Simulation summary

Calculations on Lu4O9Sr3 (No. 146) with PBEsol+D3(BJ) yield a volume per atom of 14.9 Å³/atom.
With r²SCAN+SOC, we obtain for MoW3 (No. 71) ((010) in-plane biaxial strain of -1%) a density of states within about 0.2 eV of the Fermi energy of 0.423 states/eV per atom, an average v_F of 7.327 10⁵ m/s, an energy difference ΔE with respect to the unstrained lattice of 5.784 meV/atom and a mean biaxial stress (tension positive) of -5.858 GPa.